{"compound": "TiB2", "space_group": "P6/mmm", "system": "AlB2-type structure, in tension along [0001], other stresses relaxed", "method": "DFT (r2SCAN)", "Young's modulus (at small strain) [GPa]": 439}
{"compound": "SiC", "space_group": "No. 216", "system": "under uniaxial tension along [221], all other stress components relaxed", "method": "DFT (r2SCAN)", "Young's modulus (at small strain) [GPa]": 532}